Simulation summary

N impurity replacing O at the 180° DW on (010) in the polar o-phase (Pca2_1) of HfO2, with the tetragonal pattern reversed and the polar layers in register, which is locally Pbca, at +1% biaxial strain across the polar axis, charge -1, defect at (0.25, 0.75, 0.25) of the non-polar parent's cell, 3-fold O site, one defect per 53 Å² of wall by r2SCAN+rVV10 => minimum bond length at N in the minimum-energy configuration at the domain wall 2.01 angstrom, QB(N), lowest-energy site at the wall -1.71 e, shortest bond distance around N in the more stable domain 2.00 angstrom, Bader charge of N in its preferred domain -1.71 e
N impurity replacing O at the 180° DW on (100) in the polar o-phase (Pca2_1) of Hf0.5Zr0.5O2, with the tetragonal pattern reversed and the polar layers in register, cations ordered in planes that alternate along c, charge -1, defect at (0.25, 0.75, 0.25) of the non-polar parent's cell, 3-fold O site, one defect per 51 Å² of wall by r2SCAN+rVV10 => minimum bond length at N in the minimum-energy configuration at the domain wall 2.01 angstrom, QB(N), lowest-energy site at the wall -1.70 e, shortest bond distance around N in the more stable domain 2.01 angstrom, Bader charge of N in its preferred domain -1.69 e